Simulation summary

crystal; symmetry; theory; refractive index; n_max − n_min
tetragonal NiNbSbO6; No. 113; HSE06, on the structure from r²SCAN+U, of the electrons alone, at long wavelengths; 2.179; 0.095